bare tungsten(110), reaction Hf(NMe2)4 → C8H23HfN4* + H* (by C-H scission; Hf(NMe2)4 = tetrakis(dimethylamido)hafnium) at a full inhibitor layer of dichlorodimethylsilane (bound by SiMe2Cl2 → SiC2H6* + 2 Cl*; 2.0 per nm²), 1.48 nm² cell, gas at 10 Pa by transition-state theory on rev-vdW-DF2//r2SCAN+rVV10 (remark: not checked against measurements; the inhibitors move aside, over an unknown barrier; with estimated vibrations) → Arrhenius activation energy of the reaction from the adsorbed state (250 °C) 0.35 eV, log10 of the rate constant of the reaction from the adsorbed state in s⁻¹ (250 °C) 5.2, log10 of the reverse rate constant in s⁻¹ (250 °C) 7.2, log10 of the reaction probability per collision (250 °C) -8.8
methylated a-SiO₂ (SiOCH model) with 2.8 Si-CH₃ and 1.4 OH per nm², reaction Co(CO)3(NO) → Co(CO)2(NO)* + CO at a full inhibitor layer of (dimethylamino)trimethylsilane (bound by SiMe3(NMe2) + H* → SiC3H9* + C2H7N; 0.7 per nm²), 1.45 nm² cell, gas at 10 Pa by transition-state theory on HSE06-D3(BJ)//r2SCAN+rVV10 (remark: not checked against measurements; from a constrained structure, not a true saddle; its electronic state is in doubt; one patch of a glass that a learned potential made; the slab may have a lower form; with estimated vibrations) → Arrhenius activation energy of the reaction from the adsorbed state (250 °C) 1.27 eV, log10 of the rate constant of the reaction from the adsorbed state in s⁻¹ (250 °C) 1.0, log10 of the reverse rate constant in s⁻¹ (250 °C) 11.9, log10 of the reaction probability per collision (250 °C) -11.3